First-principles data

## 4H-silicon carbide, defect pair of a sulfur substitutional on carbon and a vanadium substitutional on silicon, 4H polytype, charge 0, spin 3/2, on the quasi-cubic site of C and the quasi-cubic site of Si, about Cs symmetry, nucleus: Si with 4 C at 1.83 to 1.93 Å, 2.68 Å from the atom with the most spin
DFT-HSE06 results
remark: the isotropic part lacks core polarization
smallest-magnitude principal value of the ²⁹Si hyperfine tensor: -6.91 MHz
intermediate-magnitude principal value of the ²⁹Si hyperfine tensor: -7.55 MHz
²⁹Si A-tensor eigenvalue of greatest magnitude: -9.09 MHz